rhombohedral mercury gallium selenide (HgGa2Se2) in R-3m; GGA-PBEsol; elastic tensor component C13 7.60 GPa; elastic tensor component C33 20.47 GPa; elastic tensor component C44 4.09 GPa; ν_VRH 0.275
tetragonal Ta2AuMg intermetallic in P4/mmm; HSE; elastic tensor component C13 105.8 GPa; elastic tensor component C33 177.5 GPa; elastic tensor component C44 111.3 GPa; ν_VRH 0.318; speed of sound (longitudinal, polycrystalline) 4.025 km/s; transverse sound velocity vt of the polycrystalline aggregate 2.080 km/s
hexagonal barium strontium chloride (Ba2SrCl6) in P-62m; DFT-LDA; elastic tensor component C13 34.94 GPa; elastic tensor component C33 67.72 GPa; elastic tensor component C44 24.43 GPa; ν_VRH 0.309; speed of sound (longitudinal, polycrystalline) 4.359 km/s; transverse sound velocity vt of the polycrystalline aggregate 2.292 km/s
CdAu2Al in P4/mmm; HSE; elastic tensor component C13 108.7 GPa; elastic tensor component C33 164.0 GPa; elastic tensor component C44 44.70 GPa; ν_VRH 0.421; speed of sound (longitudinal, polycrystalline) 3.274 km/s; transverse sound velocity vt of the polycrystalline aggregate 1.207 km/s
tetragonal tantalum zinc gallium silicide (TaZnGaSi) in I-4m2; HISS; elastic tensor component C13 66.95 GPa; elastic tensor component C33 285.4 GPa; elastic tensor component C44 91.76 GPa; ν_VRH 0.239; speed of sound (longitudinal, polycrystalline) 5.463 km/s; transverse sound velocity vt of the polycrystalline aggregate 3.199 km/s
tetragonal Mg2TaIn intermetallic in P4/mmm; HSE; elastic tensor component C13 46.10 GPa; elastic tensor component C33 154.2 GPa; elastic tensor component C44 65.06 GPa; ν_VRH 0.222; speed of sound (longitudinal, polycrystalline) 4.784 km/s; transverse sound velocity vt of the polycrystalline aggregate 2.860 km/s
SrCa2Te3 in P-3m1; r²SCAN; elastic tensor component C13 25.65 GPa; elastic tensor component C33 64.07 GPa; elastic tensor component C44 30.95 GPa; ν_VRH 0.234; speed of sound (longitudinal, polycrystalline) 4.010 km/s; transverse sound velocity vt of the polycrystalline aggregate 2.364 km/s
TiCu2Sb in P4/mmm; HISS; elastic tensor component C13 75.72 GPa; elastic tensor component C33 183.1 GPa; elastic tensor component C44 66.65 GPa; ν_VRH 0.283; speed of sound (longitudinal, polycrystalline) 5.131 km/s; transverse sound velocity vt of the polycrystalline aggregate 2.822 km/s
tetragonal CaMgLi intermetallic in I4mm; HSE; elastic tensor component C13 14.86 GPa; elastic tensor component C33 34.77 GPa; elastic tensor component C44 16.31 GPa; ν_VRH 0.222; speed of sound (longitudinal, polycrystalline) 5.369 km/s; transverse sound velocity vt of the polycrystalline aggregate 3.211 km/s
tetragonal Ac2SeSBr2 in P-4m2; GGA-PBEsol; elastic tensor component C13 26.68 GPa; elastic tensor component C33 84.86 GPa; elastic tensor component C44 9.99 GPa; ν_VRH 0.353; speed of sound (longitudinal, polycrystalline) 3.314 km/s; transverse sound velocity vt of the polycrystalline aggregate 1.580 km/s
hexagonal calcium lithium phosphide (CaLiP) in P63/mmc; GGA-PBEsol; elastic tensor component C13 26.25 GPa; elastic tensor component C33 78.15 GPa; elastic tensor component C44 46.27 GPa; ν_VRH 0.174; speed of sound (longitudinal, polycrystalline) 6.977 km/s; transverse sound velocity vt of the polycrystalline aggregate 4.384 km/s
tetragonal zirconium platinum gallium antimonide (Zr2Pt2GaSb) in I-42d; GGA-PBEsol; elastic tensor component C13 113.9 GPa; elastic tensor component C33 215.0 GPa; elastic tensor component C44 72.96 GPa; ν_VRH 0.313; speed of sound (longitudinal, polycrystalline) 4.731 km/s; transverse sound velocity vt of the polycrystalline aggregate 2.467 km/s